DFT results

Crystal; Symmetry; Case; Functional; Remark; Result; expt.
Pt2Cu5Ni; I4/mmm; -1% biaxial strain in the (100) plane; r²SCAN; -; average volume per atom 12.2 Å³ per atom; -
AuGe2SiP4; Fmm2; -; PBEsol+D3; doubtful: the cell's symmetry or starting geometry may have kept it from a lower structure; average DOS within approximately ±0.2 eV of the Fermi level 0.321 states/eV per atom; -
AgCs3Rb2Sb2; R-3m; -; N12; -; computed band-gap energy 0.65 eV; -
BrCu2I5Te; P1; -; PET-OMat-S+D3(BJ) (machine-learned potential); -; average volume per atom 32.8 Å³ per atom; -
CdZr5; P4/mmm; -; GGA-PBEsol; doubtful; Drude ħω_p (c-axis component) 3.311 eV; -
MgPt2ScY; F222; -; vdW-DF2; -; average DOS within approximately ±0.4 eV of the Fermi level 0.739 states/eV per atom; -
AlInO6W; P312; (10-10) in-plane biaxial strain of +2%, no out-of-plane cell relaxation; BEEF-vdW; -; computed band-gap energy 2.06 eV; -
PtGe2 (platinum digermanide); Pnnm; (001) in-plane biaxial strain of +2%, no out-of-plane cell relaxation; GGA-PBEsol; -; lowest optical-branch frequency at the BZ center (negative for an imaginary mode) 73.65 cm-1; -
Rh3Ru; Pmmm; -; GGA-PBEsol; doubtful; average Fermi velocity 4.485 10⁵ m/s; -
AlCNbTi; P-3m1; -; optB86b-vdW; -; computed band-gap energy 0.00 eV; -
Cr7Ge; Pm-3; -; r²SCAN; without LO-TO splitting; top zone-centre optical mode 327 cm-1; -
AgO2Sr; C2/m; -; MACE-MPA-0 (machine-learned potential); -; formation energy -1.61 eV per atom; -
Cd3RhScZn; R3m; -; PET-OMAD-S (machine-learned potential); -; formation energy -0.16 eV per atom; -
Cu2Ga3; P-3m1; uniaxially strained by +1.5% along [0001]; GGA-PBEsol; -; lowest optical-branch frequency at the BZ center (negative for an imaginary mode) 89.52 cm-1; -
BMoW; Cmcm; cell parameters taken from NbWB; r²SCAN; -; "electron-phonon interaction constant lambda 0.485; electron mean free path (EMFP) at 300 K 6.307 nm"; -
NiAl3; Cmcm; -; r²SCAN; -; bulk resistivity at room temperature 10.5 μΩ-cm; NiAl3 (Pnma): resistivity = 28.8 μΩ cm